Formula	Symmetry	Functional	Heat of formation [eV per atom]
CuTi2O5	C2/c	r²SCAN	-2.63
Sc2Te3	R-3c, rhombohedral	r²SCAN	-1.41
NiSbO4	I4_1md, tetragonal	r²SCAN	-1.33
Er5BS4	I4/m, tetragonal	r²SCAN	-1.97
CaCuIn2	Cmcm, orthorhombic	r²SCAN	-0.41
Ba2Sr3Pd	Cmcm, orthorhombic	PBEsol	-0.20
AgAuCl4	C2/c, monoclinic	optB86b-vdW	-0.52
HfRh2	Cmmm, orthorhombic	r²SCAN	-0.88